Simulation summary

Sn2SeTe (P4/mmm); DFT-r2SCAN; lowest optical phonon at the zone centre (negative if imaginary): -79.40 cm⁻¹
Ca1 Cu2 Se2 (P$\bar{3}$m1), on the lattice of CaCu2S2; DFT-HSE06; mean distance to the nearest neighbour: 2.491 Å; mean distance from the Se site to its 4 nearest neighbours: 2.418 Å